According to GW (G0W0 from PBE), tetragonal ordered AlAs0.5Sb0.5 [P-4m2] has a calculated E_gap of 1.39 eV.
According to PBE0@PBE, chalcopyrite-type LiPN2 (P = 20 GPa) has a calculated E_gap of 5.65 eV.
According to HSEsol, trigonal SrMg2As2 [P-3m1] has a calculated E_gap of 1.88 eV.
At the PBEsol level, cubic ZrW3N4 [Pm-3m] (same cell size and shape as ZrTi3N4) shows a calculated E_gap of 0.00 eV.
According to HSE03, orthorhombic Sr2PdSe3 [Immm] has a calculated E_gap of 0.00 eV.
At the LDA level, Ga-I shows a calculated E_gap of 0.00 eV. Measurements on Ga (Cmce) find a band gap of 0 eV (a metal, no gap).
At the PBE0 level, cubic ZnO [F-43m] (uniaxially strained by -4.5% along [111]) shows a calculated E_gap of 3.05 eV. In the lab, unstrained ZnO (zinc blende, F-43m) shows a band gap of 3.27 eV.
At the revPBE level, delta′-NbN [P63/mmc] shows a calculated E_gap of 0.00 eV. When NbN (phase not stated) is measured, the band gap is 0 eV (a metal, no gap).